* tetragonal NbHfAlO₆ [P4₂nm, no. 102], (100) surface plane, d_slab = 4.7 Å: r2SCAN theoretical smallest direct gap 3.760 eV
* orthorhombic IrTiSc [Pnma, no. 62]: HSE06 theoretical band gap 0.0 eV
* rhombohedral PdCo₄ [R-3m, no. 166], (10-11) surface plane, d_slab = 6.6 Å: optPBE-vdW (remark: doubtful: it includes the strain energy of another functional's geometry) surface energy σ 2.2 J/m2
* rhombohedral Mo₄V₃ [R-3, no. 148], Cr dopant on a Mo site (next to 2 Mo and 6 V), site fraction 1/16: r2SCAN substitutional energy 0.6 eV